DFT results

When the band of the rock of CH3 bonded to Si (mixed with the motion of the slab's own bonds; the 3rd highest in wavenumber of 3 such; one mode per cell) at the reacting site after the step O-H* + SiMe3(NMe2) → O-SiMe3* + HNMe2 on α-cristobalite SiO2(101) with 4.9 single silanols per nm² (1.6 nm² cell) is calculated with HSE06-D3(BJ) (remark: such values missed their lab check in r2SCAN+rVV10; the product may have lower forms; less sure, as it couples to atoms that were held), the harmonic frequency is 682 1/cm.
When the band of the antisymmetric C-H stretch of CH3 bonded to Ru and Si (2 modes per cell) at the reacting site before the step SiMe3* → SiMe2* + Me* (earlier: SiMe3(NMe2) dissociates at its bond to NMe2) on pristine Ru(0001) slab (1.0 nm² surface cell) is calculated with PBEsol (remark: such values missed their lab check in r2SCAN+rVV10), the intensity-weighted mean harmonic frequency is 3042 1/cm.
We ran r2SCAN+rVV10 on a gain peak (mostly the C-C stretch of CH3 bonded to C) in the infrared difference spectrum (after less before, reacting groups only, field normal to the surface, 20 cm-1 line width) of the step Hf(NEtMe)4 → Hf(NEtMe)3* + NEtMe* on clean Si(100)-p(2×2) with buckled dimers (1.2 nm² surface cell) (remark: the product may have lower forms) and found that its harmonic frequency is 1070 1/cm.
We ran PBEsol at r2SCAN's lattice on a native P interstitial (P_i) in ZB indium monophosphide (charge +1, Cs symmetry, local vibrational mode: the 3rd highest of 7 found about its light atoms, mostly of atoms other than the defect's P) and found that its harmonic vibrational frequency (64-site supercell, single k-point) is 360 1/cm.
We ran PBEsol on the band of the bend of CH bonded to two C, Ir and Pt (mixed with the rock of CH2 bonded to C and Ir; the 4th highest in wavenumber of 4 such; 2 modes per cell) at the reacting site after the step Pt(MeCp)Me3 → C9H15Pt* + H* (Pt(MeCp)Me3 dissociates at a C-H bond of the ring's methyl) on Ir(111) with 0.25 ML of O in fcc hollows, (2×2) (1.0 nm² surface cell) (remark: such values missed their lab check in r2SCAN+rVV10; the product may have lower forms) and found that its intensity-weighted mean harmonic frequency is 735 1/cm.
We ran rev-vdW-DF2 on the band of the bend of CH bonded to two C and Ru (mixed with the C-C stretch of CH bonded to two C and Ru; the 3rd highest in wavenumber of 6 such; 2 modes per cell) at the reacting site after the step RuCp2 → Ru(C5H5)* + C5H5* on pristine Ta(110) slab (1.2 nm² surface cell) (remark: such values missed their lab check in r2SCAN+rVV10; the product may have lower forms) and found that its intensity-weighted mean harmonic frequency is 1039 1/cm.
When the N vacancy complexed with B incorporated on the Al sublattice (V_N–B_Al) in wurtzite aluminium nitride [P63mc] (charge +1, Cs symmetry, local vibrational mode: the 2nd highest of 2) is calculated with HSE06 at r2SCAN's lattice (remark: may lie within the host's longitudinal optical band), the harmonic vibrational frequency is 973 1/cm.
We ran rev-vdW-DF2 on the band of the skeletal bend at C bonded to three C and N (mixed with the rock of CH3 bonded to C; the 2nd highest in wavenumber of 3 such; one mode per cell) at the reacting site before the step O-H* + O-SiH2(NHtBu)* → (O)2SiH2* + tBuNH2 (earlier: SiH2(NHtBu)2 binds at O-H and loses NHtBu as tBuNH2) on amorphous InGaZnO4 with 6.9 OH per nm² (1.2 nm² cell) (remark: such values missed their lab check in r2SCAN+rVV10; one small patch, and a learned potential made the glass) and found that its harmonic frequency is 390 1/cm.
When F in an interstitial position complexed with P incorporated on the N sublattice (F_i–P_N) in wurtzite gallium mononitride [P63mc] (charge -1, Cs symmetry, local vibrational mode: the highest of 9, mostly of atoms other than the defect's F) is calculated with PBEsol at r2SCAN's lattice (remark: the structure may be metastable in r2SCAN), the harmonic vibrational frequency is 784 1/cm.
When the band of the O-H stretch of hydrogen-bonded OH bonded to Si (one mode per cell) at the reacting site after the step O-H* + SiMe3(NMe2) → O-SiMe3* + HNMe2 on β-Si3N4(0001) with 6.0 OH and 6.0 NH per nm² (1.5 nm² cell) is calculated with r2SCAN+rVV10 (remark: such values missed their lab check in r2SCAN+rVV10; the product may have lower forms), the harmonic frequency is 3523 1/cm and the harmonic frequency ω of the deuterated analog (D for H) is 2564 1/cm.
When the band of the antisymmetric deformation of CH3 bonded to Si (2 modes per cell) at the reacting site after the step SiH3CH3(g) → SiH2CH3* + H* (at the two atoms of one dimer (bare Si and bare Si)) on adsorbate-free Si0.25Ge0.75(001)-2×1 (2.5 nm² surface cell) is calculated with rev-vdW-DF2 (remark: the product may have lower forms), the intensity-weighted mean harmonic frequency is 1399 1/cm.
When N incorporated on the As sublattice complexed with an As antisite on the Ga site (N_As–As_Ga) in zinc-blende gallium monoarsenide [F-43m] (charge 0, C3v symmetry, local vibrational mode: the highest of 2, 2-fold degenerate) is calculated with HSE06 at r2SCAN's lattice, the harmonic vibrational frequency (64-site supercell, single k-point) is 639 1/cm.